non-polar Pbcn phase of HfO$_2$ with 3.12% of the cations replaced by Ca and 1.56% of the O sites vacant for charge compensation, epitaxial constraint: polar phase (001), biaxial strain -2%, orientation of lowest energy for this phase, 1 SQS, Hf$_{31}$CaO$_{63}$
functional: r²SCAN+rVV10
remark: not checked against measurements
theoretical bandgap (counting any defect levels): 4.13 eV

TiO$_2$ in the rutile structure, (111) film coherently strained by -2% in plane, Cm space group
functional: DFT-PBEsol
remark: not checked against measurements; its symmetry isn't settled
theoretical bandgap: 1.87 eV

polar orthorhombic (Pca21) Hf0.5Zr0.5O2 with Y on 6.25% of the cation sites and compensating vacancies on 1.56% of the O sites, (001) film at -3% biaxial strain, one quasi-random Hf15Zr15Y2O63 cell
functional: HSE06 on r²SCAN+rVV10 geometries
remark: not checked against measurements
theoretical bandgap (counting any defect levels): 4.90 eV

antipolar Pbca ZrO$_2$ co-doped with 12.5% Al on the cation sublattice and 6.25% F on the anion sublattice, relaxed lattice parameters and positions (zero stress), one Zr$_{28}$Al$_4$O$_{60}$F$_4$ SQS, no configurational averaging
functional: DFT-r2SCAN
remark: not checked against measurements
theoretical bandgap (counting any defect levels): 4.21 eV

monoclinic HfO$_2$, space group P21/c, doped with strontium (6.25% of cation sites) and containing 3.12% compensating oxygen vacancies, relaxed lattice parameters and positions (zero stress), one Hf$_{30}$Sr$_2$O$_{62}$ SQS, no configurational averaging
functional: DFT-HSE06
remark: not checked against measurements
theoretical bandgap (counting any defect levels): 5.11 eV

tetragonal (P42/nmc) ZrO2 with Ge on 12.5% of the cation sites, stress-free, one quasi-random Zr28Ge4O64 cell
functional: HSE06 on r²SCAN+rVV10 geometries
remark: not checked against measurements; the tetragonal cell is distorted, and is tetragonal only on average
theoretical bandgap (counting any defect levels): 5.33 eV

a (001) superlattice of rock-salt SrO and BaO, 2 and 2 cation planes in turn, stress-free, space group P4/nmm
functional: HSE06 on r²SCAN+rVV10 geometries
remark: not checked against measurements
theoretical bandgap: 3.53 eV

polar Pca2₁ phase of Hf$_{0.5}$Zr$_{0.5}$O$_2$ with 3.12 cat.% Ga and 3.12 cat.% Ta, stress-free, one Hf$_{15}$Zr$_{15}$GaTaO$_{64}$ SQS, homogeneous ferroelectric reversal, oxygen shifting across the cation planes via the Pbcm phase
functional: HSE06 on r²SCAN+rVV10 geometries
theoretical bandgap (at the transition state): 5.34 eV

Er-doped wurtzite AlN with Er on 41.7% of cation sites, relaxed lattice parameters and positions (zero stress), one Al$_{28}$Er$_{20}$N$_{48}$ SQS, no configurational averaging
functional: HSE06 on r²SCAN+rVV10 geometries
remark: this method missed its lab check; 4f levels left out
theoretical bandgap (counting any defect levels): 3.73 eV

perovskite SrTiO3 with 4 Hf for Ti in 8 formula units, one quasi-random cell, stress-free, space group Cc
functional: DD-PBE0 on r²SCAN+rVV10 geometries
remark: not checked against measurements
theoretical bandgap: 4.37 eV

wurtzite GaN with 25% Zn and 25% Si on the cation sublattice, relaxed lattice parameters and positions (zero stress), one Ga$_{24}$Zn$_{12}$Si$_{12}$N$_{48}$ SQS, no configurational averaging
functional: DFT-HSE06
remark: this method missed its lab check
theoretical bandgap (counting any defect levels): 2.72 eV

perovskite SrTiO3 with 4 Ca for Sr in 8 formula units, one quasi-random cell, (001) film at -2% biaxial strain, space group P42mc
functional: HSE06 on r²SCAN+rVV10 geometries
remark: not checked against measurements; for one orientation of the dopants
theoretical bandgap: 3.70 eV

vdW heterojunction of 1L SnS$_2$ on 1L GaSe with antiparallel AbbA-BaC stacking order, site letters run upward, cations lowercase and anions uppercase, layers constrained to equal in-plane lattice constants
functional: HSE06 on r²SCAN+rVV10 geometries
remark: not checked against measurements
theoretical bandgap: 1.31 eV

tetragonal (P42/nmc) Hf$_{0.5}$Zr$_{0.5}$O$_2$:Gd with Gd at a cation-site fraction of 12.5% and compensating V_O at an O-site fraction of 3.12%, epitaxial constraint: polar phase (111), biaxial strain -2%, orientation of lowest energy for this phase, 1 SQS, Hf$_{14}$Zr$_{14}$Gd$_4$O$_{62}$
functional: HSE06 on r²SCAN+rVV10 geometries
remark: not checked against measurements; the tetragonal cell is distorted, and is tetragonal only on average; nearer to cubic than to tetragonal; 4f levels left out
theoretical bandgap (counting any defect levels): 5.63 eV

tetragonal Hf$_{0.5}$Zr$_{0.5}$O$_2$ in P42/nmc with Gd at 12.5% and Ce at 6.25% of the cation sites and O vacancies at 3.12% of the O sites for charge neutrality, relaxed lattice parameters and positions (zero stress), one Hf$_{13}$Zr$_{13}$Gd$_4$Ce$_2$O$_{62}$ SQS, no configurational averaging
functional: HSE06 on r²SCAN+rVV10 geometries
remark: not checked against measurements; the tetragonal cell is distorted, and is tetragonal only on average; nearer to cubic than to tetragonal; 4f levels left out
theoretical bandgap (counting any defect levels): 3.75 eV

monoclinic HfO$_2$, space group P21/c, doped with yttrium (6.25% of cation sites) and containing 1.56% compensating oxygen vacancies, epitaxial constraint: polar phase (111), biaxial strain +2%, orientation of lowest energy for this phase, 1 SQS, Hf$_{30}$Y$_2$O$_{63}$
functional: DFT-r2SCAN
remark: not checked against measurements
theoretical bandgap (counting any defect levels): 4.13 eV